Computed values

crystal & symmetry & case & functional & remark & result \\
\hline
(210) LaGdAl$_4$ surface & F-43m & - & r²SCAN & - & surface energy γ 1.3 J/m^2 \\
Lu$_3$SbSe$_2$ & P-3m1 & - & HSE06 with spin-orbit coupling & - & HSE06 band gap reduction due to spin-orbit coupling 0.00 eV \\
Cu2GeTe3 & Imm2 & (010) surface, slab: large & RPBE & relaxed again to a volume 9% larger than its try's & RPBE ΔE$_{ads}$(*H) 0.54 eV \\
HfCuGa & P63/mmc & - & r²SCAN & - & magnetic moment per atom 0.0 μB per atom \\